Crystal & Symmetry & System & Theory & Remark & Substitution energy E_sub [eV] \\
\hline
D019 WIr3 & - & Fe substituting for W (Fe_W), on 1 of 6 sublattice sites & MACE-MPA-0 (machine-learned potential) & - & 1.12 \\
Ge2SiN4 & #160 & B substituting for Si (B_Si) (4-fold site), on 1 of 4 sublattice sites & PBEsol & - & 3.68 \\
BaZrAs2O8 & #147 & Bi substituting for As (Bi_As), on 1 of 6 sublattice sites & LDA & doubtful: it includes the strain energy of another functional's geometry & 3.65 \\
Ca4BiTe2I & I4/mmm & Sn substituting for Bi, 1 in 4 & HSE06 & doubtful: it includes the strain energy of another functional's geometry & 1.88 \\
ZrPS & #12 & Te substituting for S (Te_S), on 1 of 10 sublattice sites & PET-OMat-S (machine-learned potential) & - & 1.84 \\
SbTe & #164 & Sn substituting for Sb (Sn_Sb) (site 1 of 3), on 1 of 24 sublattice sites & rVV10 & - & -0.35 \\
Rb2GeAs2 & Ibam & Sb substituting for As, 1 in 12 & PET-OMat-S (machine-learned potential) & - & 0.29 \\
LaInPo2 & Amm2 & Tl substituting for In, 1 in 6 & HSE06 & doubtful: it includes the strain energy of another functional's geometry & 0.10 \\
TiAu2 & #139 & Lu substituting for Au (Lu_Au), on 1 of 18 sublattice sites & r2SCAN & - & 0.99 \\
NiAu3 & #123 & Ag substituting for Au (Ag_Au) (next to 12 Au), on 1 of 24 sublattice sites & PBEsol & - & -0.16 \\
MgHgSe2 & P1 & Sb substituting for Hg (site 1 of 2), 1 in 8 & HSE06 & doubtful: it includes the strain energy of another functional's geometry & 1.58 \\
CrMn2Si & #225 & Co substituting for Mn (Co_Mn), on 1 of 16 sublattice sites & LDA & doubtful: it includes the strain energy of another functional's geometry & -0.16 \\